Ba2 Mn1 O6 Po1(110) slab (space group Fm-3m), film thickness 11.6 Å
functional: HSE12
remark: not the ground state
valence band maximum below the vacuum level: 5.65 eV

Br6 K2 Rb1 Sb1 (space group R3), Se_Br (site 2 of 2), substituted fraction x = 1/18
functional: DFT (PBEsol)
substitution energy E_sub: 2.46 eV